Computed values

Task: estimate the MACE-MPA-0 (machine-learned potential) result for tetragonal GeScSbTe4 (space group I-4m2) (under uniaxial strain of +1.5% in the [001] direction).
Answer: energy relative to the unstrained cell 1.547 meV/atom and uniaxial stress, positive in tension 1.038 GPa

Q: What does PW91 give for BeY3PS4 (space group P-43m) (-4.5% biaxial strain in the (001) plane, other dimensions held)?
A: The energy relative to the unstrained cell is 53.60 meV/atom and the mean in-plane stress, positive in tension is -9.250 GPa.

Task: estimate the DFT-LDA result for Cd5Hg3Te8 (space group Pm) (+1.5% biaxial strain in the (010) plane) (remark: doubtful).
Answer: energy relative to the unstrained cell 2.713 meV/atom

Q: What does PET-MAD-S 1.6 (machine-learned potential) give for rhombohedral elemental bismuth (space group R-3m) ((0001) plane strained biaxially by -0.75%)?
A: The energy relative to the unstrained cell is 0.745 meV/atom and the mean in-plane stress, positive in tension is -0.450 GPa.

Task: estimate the MACE-MPA-0 (machine-learned potential) result for skutterudite iron triantimonide (-2.4% [111] uniaxial strain, lateral dimensions fixed).
Answer: energy relative to the unstrained cell 5.599 meV/atom and uniaxial stress, positive in tension -3.090 GPa

Q: What does PET-OMAD-S (machine-learned potential) give for monoclinic TiTa4NbC6 (space group Cm) (under uniaxial strain of -4.5% in the [010] direction)?
A: The energy relative to the unstrained cell is 27.36 meV/atom and the uniaxial stress, positive in tension is -18.72 GPa.

Q: What does PET-MAD-S 1.6 (machine-learned potential) give for monoclinic ordered SnS1.25Se0.5Te0.25 (space group Cm) ((001) plane strained biaxially by +1.5%)?
A: The energy relative to the unstrained cell is 3.359 meV/atom and the mean in-plane stress, positive in tension is 1.351 GPa.

Task: estimate the PET-OMat-S (machine-learned potential) result for a sheet of Hf6S10TeSe (+1% biaxial strain in its plane).
Answer: energy relative to the unstrained cell 2.167 meV/atom and mean in-plane stress, positive in tension 0.870 N/m

Task: estimate the DFT (PBE) result for hollandite-type KIr4O8 (space group I4/m) (under uniaxial strain of -1% in the [001] direction).
Answer: energy relative to the unstrained cell 1.336 meV/atom and uniaxial stress, positive in tension -3.231 GPa

Task: estimate the MACE-MPA-0 (machine-learned potential) result for CuInSe2 (space group R3m) (-1.5% biaxial strain in the (10-10) plane).
Answer: energy relative to the unstrained cell 2.756 meV/atom and mean in-plane stress, positive in tension -1.183 GPa

Q: What does DFT (PBE) give for tetragonal BaPbAl4Te8 (space group P422) ((001) plane strained biaxially by -1.5%)?
A: The energy relative to the unstrained cell is 2.269 meV/atom and the mean in-plane stress, positive in tension is -0.710 GPa.

Q: What does GFN1-xTB (tight binding) give for tetragonal AlGa2P3 (space group I-4m2) ((001) plane strained biaxially by +1%)?
A: The energy relative to the unstrained cell is 1.395 meV/atom and the mean in-plane stress, positive in tension is 1.009 GPa.

Q: What does PET-OMat-S (machine-learned potential) give for Sn3Si5 (space group R3m) (+2% biaxial strain in the (0001) plane, other dimensions held)?
A: The energy relative to the unstrained cell is 8.982 meV/atom and the mean in-plane stress, positive in tension is 2.659 GPa.

Task: estimate the PET-OMAD-S (machine-learned potential) result for C54 TiSi2 (space group Fddd) (+2.4% biaxial strain in the (001) plane).
Answer: energy relative to the unstrained cell 13.45 meV/atom and mean in-plane stress, positive in tension 6.226 GPa

Task: estimate the PET-OMAD-S+D3(BJ) (machine-learned potential) result for CdZn3O4 (space group Cm) (+2% uniaxial strain along [100], other dimensions held).
Answer: energy relative to the unstrained cell 2.867 meV/atom and uniaxial stress, positive in tension 3.623 GPa

Q: What does PBE+D3(BJ) give for tetragonal tungsten triselenide (space group P4/mbm) ((001) plane strained biaxially by -0.75%)?
A: The energy relative to the unstrained cell is 0.274 meV/atom and the mean in-plane stress, positive in tension is -0.146 GPa.